Relaxed structures from a DFT study of these cases:
- an As vacancy with added F near the interface of Al2O3 on As-terminated In0.5Ga0.5As(001)
- an As vacancy near the interface of Al2O3 on As-terminated In0.5Ga0.5As(001)

They can include metastable forms and reference structures, such as a clean host or a free molecule. Learned potentials proposed many of the starting structures, and made any amorphous part.

A periodic cell (Al58As55FGa24H4In24O81), relaxed in HSE06:
247
Lattice="11.849 0 0 0 11.7451 0 -0.5169 -0.4714 31.2563" pbc="T T T"
As 0.918 0.751 0.231
As 7.943 2.078 0.231
As 4.163 4.74 0.218
As 8.119 7.769 0.268
As 10.682 4.896 0.407
H 5.268 5.772 0.378
As 0.693 6.557 0.504
As 3.459 9.367 0.649
As 9.6 9.718 0.644
In 11.822 2.799 1.553
In 5.796 8.762 1.556
Ga 2.663 11.507 1.6
In 5.731 2.975 1.695
Ga 8.533 0.036 1.751
Ga 2.644 5.767 1.906
Ga 9.018 5.982 1.866
In 11.703 8.662 1.89
As 4.117 1.346 3.018
As 10.1 1.437 3.098
As 7.4 4.456 3.109
As 4.207 7.24 3.186
As 7.254 10.218 3.206
As 1.423 4.167 3.289
As 1.407 10.184 3.307
As 10.153 7.334 3.515
In 5.671 -0.03 4.648
Ga 8.709 2.882 4.58
In 11.609 -0.058 4.665
Ga 2.854 2.78 4.677
In 5.737 5.771 4.694
Ga 2.825 8.693 4.682
In 11.737 5.697 4.779
Ga 8.666 8.811 4.768
As 1.42 1.37 6.137
As 7.331 1.423 6.08
As 4.179 4.266 6.156
As 10.039 4.291 6.163
As 1.462 7.245 6.169
As 7.293 7.293 6.162
As 4.143 10.212 6.152
As 10.058 10.254 6.192
Ga 2.773 -0.083 7.624
Ga 8.692 -0.014 7.604
In 5.772 2.84 7.64
In 11.681 2.854 7.625
Ga 2.808 5.765 7.606
Ga 8.687 5.824 7.603
In 11.682 8.737 7.607
In 5.736 8.767 7.66
As 4.154 1.382 9.098
As 10.062 1.412 9.091
As 1.411 4.355 9.089
As 7.318 4.371 9.085
As 4.145 7.239 9.073
As 10.058 7.293 9.072
As 1.409 10.213 9.093
As 7.357 10.257 9.085
Ga 2.784 2.878 10.542
Ga 8.698 2.912 10.527
Ga 2.779 8.707 10.52
In 5.783 -0.044 10.586
In 11.673 -0.044 10.563
In 5.707 5.799 10.594
In 11.641 5.828 10.553
Ga 8.723 8.793 10.565
As 4.233 10.109 11.948
As 1.398 1.463 12.011
As 7.333 1.508 12.04
As 10.051 4.342 12.011
As 1.352 7.326 12.015
As 7.316 7.31 11.998
As 4.123 4.317 12.076
As 10.099 10.26 12.065
Ga 2.871 -0.097 13.253
Ga 2.658 5.797 13.447
Ga 8.654 5.821 13.428
Ga 8.765 0.092 13.474
In -0.205 2.938 13.541
In 5.744 2.902 13.626
In 5.785 8.721 13.59
In -0.164 8.807 13.591
As 1.578 10.352 14.849
As 4.077 1.285 14.853
As 4.048 7.193 14.908
As 9.983 7.26 14.905
As 7.422 10.363 14.883
As 10.151 1.452 15.09
As 1.342 4.411 15.051
As 7.315 4.492 15.064
Ga 2.358 2.431 16.306
Ga 2.928 8.884 16.311
Ga 8.918 8.999 16.312
In 5.643 -0.148 16.383
Ga 8.736 3.005 16.436
In 0.353 0.29 16.488
In 11.543 5.905 16.498
In 5.447 5.707 16.558
As 6.627 7.988 17.483
As 0.796 8.126 17.467
As 4.375 3.408 17.582
H 8.468 0.392 17.692
As 7.353 1.421 17.727
As 10.87 9.823 17.805
As 4.776 9.608 17.902
As 10.053 4.508 18.233
F 1.95 0.113 18.757
H 1.118 7.867 18.925
Al 3.011 3.892 19.389
O 9.573 -0.277 19.735
Al -0.129 3.648 19.843
O 1.417 4.6 19.755
O 6.91 5.848 19.808
O 0.039 1.838 19.88
Al 6.929 7.79 19.883
Al 8.67 5.669 19.966
Al 1.6 0.921 20.174
Al 7.461 1.698 20.163
O 6.95 9.543 20.225
O 4.483 0.276 20.347
O 2.748 2.361 20.436
O 8.804 7.441 20.382
Al 10.401 1 20.476
O 9.14 2.292 20.501
O 3.836 5.092 20.522
Al 8.315 10.626 20.515
Al 5.599 10.741 20.577
Al 4.47 1.898 20.737
O 6.071 2.727 20.69
Al 5.49 5.684 20.841
O 7.097 0.118 20.895
Al 2.147 5.776 21.02
O 5.454 7.444 21.067
O 2.64 7.454 21.4
O 1.134 -0.11 21.467
O 11.194 3.74 21.582
O 8.782 4.907 21.596
O 0.395 6.313 21.591
Al 9.837 8.202 21.663
O -0.307 8.822 21.857
O 9.142 9.836 21.869
Al 9.341 3.257 22.005
Al 4.153 8.249 22.001
O 4.729 9.966 22.009
O 10.489 0.705 22.264
Al 6.159 3.266 22.437
O 6.254 5.065 22.374
Al 1.087 7.776 22.381
Al 0.631 10.324 22.426
O 4.361 2.631 22.459
O 2.019 4.736 22.501
O 7.785 2.503 22.626
Al 0.206 4.907 22.615
Al 2.747 3.228 22.897
Al 7.931 5.829 22.905
O 9.253 7.121 22.979
O 1.924 9.321 23.04
Al 9.718 10.816 23.212
Al 11.437 1.804 23.299
O 1.253 2.438 23.342
Al 4.78 10.925 23.562
O 5.884 0.709 23.732
O 10.106 2.942 23.661
O 4.106 7.665 23.714
O 11.371 10.659 23.84
O 8.456 -0.022 24.011
Al 7.467 1.44 24.003
O 3.541 0.471 24.129
O 1.243 7.224 24.081
O 7.078 6.971 24.241
O 6.098 3.111 24.292
O -0.396 5.104 24.303
O 8.318 4.791 24.37
O 6.114 9.969 24.368
Al 4.648 1.878 24.463
O 9.016 9.384 24.514
Al 8.787 7.662 24.618
Al 2.58 8.503 24.557
O 3.252 3.263 24.662
Al 5.387 7.135 24.789
O 3.752 9.918 24.845
Al 9.962 4.232 24.882
O -0.019 1.327 24.974
Al 7.694 10.402 24.953
Al 6.675 4.593 25.085
Al 1.499 2.326 25.24
O 5.106 5.433 25.272
Al 0.811 6.031 25.318
Al -0.145 -0.343 25.402
Al 3.015 -0.349 25.673
O 7.889 1.631 25.796
Al 3.61 4.581 25.849
O 9.57 6.932 25.948
O 1.346 10.697 25.941
O 2.463 5.844 25.952
Al 5.305 9.802 25.986
O 2.46 1.252 26.289
O 4.943 1.929 26.272
O 0.97 3.625 26.256
O 5.321 8.045 26.315
O 2.218 8.384 26.312
O 9.859 3.405 26.437
O 10.321 0.011 26.488
Al 9.509 1.625 26.604
O 7.094 10.214 26.589
O 6.814 4.061 26.739
Al 6.556 2.299 26.759
O 0.289 6.662 26.895
O 4.407 11.063 26.874
Al 10.583 7.503 27.235
O 11.138 9.207 27.258
Al 1.13 9.505 27.339
Al 3.491 1.99 27.549
O 3.504 3.809 27.473
Al 2.13 6.935 27.476
Al 1.099 3.617 27.992
Al 10.62 10.779 27.99
Al 5.196 7.575 28.051
O 3.825 6.479 28.243
Al 9.685 3.671 28.29
Al 6.752 4.808 28.341
Al 7.68 9.98 28.251
O 9.366 1.899 28.367
O 6.895 1.979 28.418
O 6.58 6.542 28.435
O 8.395 8.428 28.368
O 0.456 11.075 28.384
O 1.848 2.086 28.618
Al 4.745 11.175 28.64
O 11.342 4.059 28.685
O 1.67 5.247 28.714
O 1.774 8.404 28.654
O 9.039 11.079 28.706
O 8.458 4.873 28.752
O 10.332 6.718 28.827
O 4.695 9.114 28.782
O 4.452 1.294 28.904
Al 3.609 4.853 28.99
O 6.539 11.13 29.009
Al 8.434 6.83 29.1
Al 7.989 0.766 29.206
O 5.425 4.054 29.21
O 2.969 11 29.173
Al 1.542 0.415 29.351
Al -0.113 5.684 29.374
Al 3.051 9.241 29.584
Al 5.672 2.314 29.693
H 9.499 9.455 30.471

A periodic cell (Al58As55FGa24H4In24O81), relaxed in HSE06:
247
Lattice="11.849 0 0 0 11.7451 0 -0.5169 -0.4714 31.2563" pbc="T T T"
As 0.924 0.741 0.239
As 7.944 2.088 0.224
As 4.16 4.739 0.226
As 8.119 7.758 0.273
As 10.66 4.865 0.417
H 5.266 5.766 0.411
As 0.666 6.531 0.513
As 3.466 9.352 0.642
As 9.6 9.707 0.645
In 11.815 2.778 1.563
In 5.798 8.744 1.556
Ga 2.662 11.483 1.606
Ga 8.529 0.022 1.742
In 5.73 2.951 1.685
Ga 2.632 5.747 1.908
Ga 9.01 5.956 1.874
In 11.693 8.638 1.896
As 4.122 1.318 3.018
As 10.096 1.407 3.103
As 7.392 4.426 3.115
As 4.204 7.214 3.185
As 7.26 10.193 3.207
As 1.423 4.138 3.295
As 1.407 10.152 3.308
As 10.149 7.306 3.523
In 5.673 -0.064 4.648
Ga 8.704 2.846 4.582
Ga 2.856 2.742 4.676
In 5.729 5.737 4.693
Ga 2.824 8.657 4.682
In 11.604 11.647 4.664
In 11.734 5.665 4.781
Ga 8.663 8.776 4.773
As 1.427 1.319 6.135
As 7.338 1.377 6.086
As 4.152 10.165 6.15
As 4.186 4.218 6.16
As 10.044 4.246 6.163
As 1.469 7.2 6.174
As 7.298 7.245 6.164
As 10.066 10.206 6.199
Ga 8.7 -0.067 7.608
In 5.777 2.789 7.644
In 11.687 2.801 7.617
Ga 2.814 5.711 7.606
Ga 8.693 5.772 7.603
In 11.689 8.684 7.612
Ga 2.78 11.605 7.621
In 5.739 8.714 7.657
As 4.168 1.312 9.098
As 10.081 1.352 9.092
As 1.425 4.288 9.085
As 7.335 4.311 9.089
As 4.16 7.177 9.074
As 10.073 7.229 9.077
As 1.427 10.15 9.1
As 7.371 10.191 9.084
Ga 2.792 2.8 10.533
Ga 8.716 2.846 10.525
In 11.659 5.755 10.549
Ga 2.797 8.637 10.526
In -0.157 -0.106 10.564
In 5.798 -0.117 10.586
In 5.722 5.736 10.594
Ga 8.735 8.726 10.565
As 1.418 1.393 12.024
As 7.358 1.431 12.035
As 10.082 4.259 12.015
As 1.384 7.234 12.017
As 7.335 7.237 12.006
As 4.255 10.033 11.957
As 4.145 4.226 12.059
As 10.116 10.191 12.056
Ga 2.899 -0.168 13.261
Ga 2.68 5.676 13.44
Ga 8.686 5.74 13.418
Ga 8.791 0.02 13.473
In 5.75 2.804 13.611
In -0.188 2.855 13.567
In 5.805 8.646 13.605
In -0.146 8.723 13.56
As 1.598 10.25 14.821
As 4.121 1.188 14.878
As 4.081 7.053 14.895
As 10.014 7.18 14.885
As 7.452 10.299 14.885
As 7.38 4.344 15.041
As 10.165 1.363 15.117
As 1.377 4.311 15.081
Ga 2.324 2.248 16.295
Ga 2.97 8.78 16.251
Ga 8.954 8.921 16.285
In 5.713 -0.214 16.436
In 0.333 0.127 16.489
Ga 8.75 2.886 16.511
In 5.625 5.658 16.502
In 11.563 5.831 16.492
As 0.833 8.044 17.442
As 6.689 7.939 17.453
As 4.302 3.372 17.598
As 4.772 9.485 17.829
As 10.89 9.72 17.809
H 8.444 0.327 17.877
As 7.359 1.383 17.888
As 10.045 4.498 18.243
F 1.92 0.067 18.77
H 1.162 7.786 18.9
Al 2.991 3.941 19.439
Al 4.648 1.919 19.683
O 9.668 -0.283 19.755
O 1.407 4.626 19.8
O 6.899 5.905 19.818
O 4.721 0.247 19.869
O 0.096 1.881 19.904
Al -0.136 3.675 19.87
Al 6.941 7.843 19.87
Al 8.661 5.712 19.955
Al 1.657 0.952 20.168
O 6.985 9.611 20.156
O 2.901 2.301 20.251
O 8.814 7.482 20.371
Al 10.47 1.014 20.491
Al 7.499 1.77 20.467
O 9.228 2.319 20.5
O 3.827 5.186 20.49
Al 8.375 10.656 20.515
O 5.981 2.748 20.611
Al 5.695 10.819 20.609
Al 5.477 5.764 20.853
O 7.177 0.122 21.034
Al 2.149 5.849 21.03
O 5.464 7.532 21.071
O 2.638 7.528 21.399
O 1.177 -0.069 21.47
O 11.195 3.793 21.609
O 8.774 4.948 21.582
O 0.398 6.363 21.604
Al 9.853 8.23 21.661
O -0.298 8.87 21.857
O 9.151 9.854 21.879
Al 9.357 3.315 21.986
Al 4.146 8.343 21.993
O 4.715 10.091 21.976
O 10.528 0.73 22.275
O 7.706 2.479 22.422
Al 6.019 3.28 22.367
O 6.237 5.091 22.355
Al 1.087 7.83 22.395
Al 0.632 10.381 22.431
O 2.044 4.812 22.509
Al 0.233 4.951 22.631
O 4.346 2.765 22.68
Al 7.918 5.867 22.893
Al 2.752 3.321 22.994
O 9.247 7.161 22.974
O 1.923 9.37 23.051
Al 9.707 10.839 23.232
Al 11.429 1.862 23.31
O 1.219 2.55 23.354
Al 4.764 10.998 23.574
O 5.872 0.743 23.728
O 10.035 2.955 23.658
O 4.107 7.73 23.7
O 11.368 10.687 23.852
O 8.442 0.047 23.979
Al 7.439 1.525 23.964
O 3.519 0.525 24.148
O 1.239 7.266 24.093
O 7.067 7.008 24.224
O 6.233 3.106 24.281
O -0.396 5.128 24.311
Al 4.634 1.948 24.405
O 8.328 4.841 24.353
O 6.097 10.009 24.353
O 8.99 9.447 24.505
Al 8.772 7.719 24.607
Al 2.575 8.555 24.568
O 3.154 3.33 24.77
Al 5.377 7.167 24.774
O 3.743 9.968 24.849
Al 9.955 4.264 24.88
Al 7.668 10.482 24.934
O -0.017 1.375 24.973
Al 6.687 4.624 25.069
O 5.101 5.452 25.245
Al 1.487 2.395 25.281
Al 0.802 6.073 25.336
Al -0.143 -0.296 25.402
Al 3.007 -0.293 25.684
O 7.888 1.65 25.788
Al 3.608 4.637 25.895
O 9.558 7 25.942
O 1.342 10.735 25.943
O 2.453 5.892 25.978
Al 5.295 9.838 25.977
O 4.923 2.005 26.24
O 2.43 1.288 26.327
O 0.912 3.668 26.306
O 5.31 8.075 26.303
O 2.217 8.428 26.323
O 9.843 3.445 26.436
O 10.323 0.056 26.487
Al 9.497 1.661 26.6
O 7.084 10.254 26.575
Al 6.547 2.338 26.727
O 6.812 4.105 26.729
O 0.276 6.71 26.908
O 4.408 11.108 26.872
Al 10.568 7.555 27.239
O 11.133 9.253 27.268
Al 1.125 9.55 27.345
Al 3.488 2.039 27.547
O 3.496 3.857 27.508
Al 2.121 6.981 27.491
Al 1.084 3.655 28.032
Al 5.193 7.611 28.044
Al 10.62 10.827 27.99
Al 7.675 10.018 28.235
Al 9.677 3.706 28.29
Al 6.75 4.843 28.334
O 3.821 6.519 28.255
O 9.361 1.934 28.366
O 6.887 2.017 28.393
O 6.576 6.577 28.425
O 8.382 8.465 28.368
O 0.457 11.121 28.387
Al 4.744 11.217 28.633
O 1.844 2.132 28.654
O 11.325 4.103 28.712
O 8.453 4.911 28.749
O 1.658 5.296 28.735
O 1.768 8.448 28.663
O 9.034 11.115 28.698
O 10.321 6.763 28.832
O 4.695 9.151 28.773
O 4.452 1.334 28.894
Al 3.603 4.897 29.015
O 6.537 11.169 28.999
Al 8.422 6.864 29.095
Al 7.98 0.803 29.186
O 5.432 4.095 29.222
O 2.976 11.037 29.187
Al 1.547 0.452 29.359
Al -0.121 5.734 29.371
Al 3.057 9.276 29.584
Al 5.676 2.352 29.677
H 9.501 9.442 30.472
